Calculations on SrIrIn6 [P4/mmm, tetragonal] with r²SCAN yield an unsigned quadrupole coupling constant (QCC) of Ir of 6.89 MHz and a maximum iridium nuclear quadrupole resonance (NQR) frequency of 3.44 MHz.

With r²SCAN, we obtain for gold-197 Mössbauer spectra of Mn2PdAu [Pmmm, orthorhombic] a Mössbauer quadrupole splitting of gold of -0.95 mm/s, an EFG V_zz (Au) of -8.14 ×10²¹ V/m² and an EFG asymmetry parameter η at the Au site of 0.79.

Calculations on SrZnMnF6 [P312, trigonal] with r2SCAN + SOC yield a Mn orbital moment for magnetization along the c axis of 0.002 μB and an orbital moment μ_L of Mn with magnetisation parallel to [1 −1 0] of 0.002 μB.

With HSE06 + SOC, we obtain for In2GeS4 [Pnma] an intrinsic a-axis thermopower at 600 K of -1048 μV/K, an intrinsic Seebeck coefficient along the b axis at 600 K of -363 μV/K and an intrinsic Seebeck coefficient along the c axis at 600 K of -784 μV/K.